Simulation summary

- alpha-mercury(II) chromate: DFT-r2SCAN formation energy -1.3 eV per atom
- SrSnF$_6$ in R-3, rhombohedral: DFT-r2SCAN magnetic moment 0.0 μB per atom
- WAs2S2 in Pc, Ge on As's site: the study of a defect (r2SCAN+rVV10, against HSE06's band edges) defect's formation energy in mid-gap, under the growth that favours it 0.82 eV
- Y$_2$Be$_2$SiO$_7$ in P-42$_1$m, tetragonal: DFT-r2SCAN density 4.42 g/cm³, energy above competing phases -18 meV/atom, cohesive energy 6.81 eV/atom; vs observed: density 4280 kg/m³, or 4.28 g/cm³
- Cu$_2$SiO$_3$ in P-42m, tetragonal, (110) slab: DFT-r2SCAN surface energy 0.3 J/m²
- Cs₅Cu₂In₂ReSe₁₀ in C2/c: r2SCAN+rVV10 magnetic moment 0.0 μB per atom
- BaCuGe in P63/mmc: DFT-PBEsol volume 25 Å³ per atom
- CsIr(SO$_4$)$_2$ in C2/m, monoclinic: the study of doping limits (r2SCAN, against HSE06's band edges) p-type doping limit above the valence-band top -1.70 eV
- Na$_2$Sc$_5$S$_6$ in R-3m, rhombohedral: r2SCAN+rVV10 volume 20 Å³ per atom
- Pt$_2$Si$_3$ in R-3m, rhombohedral: DFT-r2SCAN density 9.63 g/cm³, cohesive energy 5.42 eV/atom, states at Fermi level 0.364 per eV per atom
- iron microcline (KFeSi$_3$O$_8$): r2SCAN+U formation energy -2.8 eV per atom
- BaCoO$_2$ in P3$_1$21, trigonal: r2SCAN+U formation energy -2.1 eV per atom
- orthorhombic barium silicide: HSE06 with spin-orbit coupling excess of the least direct gap over the band gap by HSE06 with spin-orbit coupling 0.12 eV, narrowing of HSE06's band gap by spin-orbit coupling 0.00 eV
- TaMo$_5$N$_9$ in Cm, monoclinic, (131) slab: DFT-r2SCAN surface energy 2.2 J/m²
- ReOsSi$_2$P in Pbcn, orthorhombic, (100) slab: DFT-r2SCAN (remark: may be polar) surface energy 2.3 J/m²
- Mg$_2$S$_2$Br$_3$ in P-1, triclinic: DFT-r2SCAN shear modulus 6 GPa, Young's modulus 15 GPa
- monoclinic wolframite-type cupric tungstate: r2SCAN+U magnetic moment 0.0 μB per atom
- RbKTl$_2$Te$_4$ in I422, tetragonal: r2SCAN+rVV10 volume 35 Å³ per atom
- La$_4$Nd$_2$O$_9$ in C2/m, monoclinic: G0W0 from r2SCAN (remark: 4f levels left out) computed band gap by G0W0 5.60 eV
- Ir$_2$Ga in P4/mmm, tetragonal, (001) slab: DFT-r2SCAN surface energy 1.6 J/m²
- full-Heusler Co$_2$MnSi, (110) slab, slab: large: DFT-r2SCAN adsorption energy of H2O by r2SCAN -0.49 eV, adsorption energy of NH3 by r2SCAN -0.79 eV, adsorption energy of H2O less that of NH3 by r2SCAN 0.30 eV
- CaB$_2$C$_2$ in P4/mbm, tetragonal: DFT-r2SCAN bulk modulus 141 GPa
- Nd$_2$Cu$_2$O$_5$ in Pbam, orthorhombic: DFT-r2SCAN bulk modulus 146 GPa
- Gd$_8$Si$_4$O$_{19}$ in P2$_1$, monoclinic: DFT-HSE06 computed band gap 3.6 eV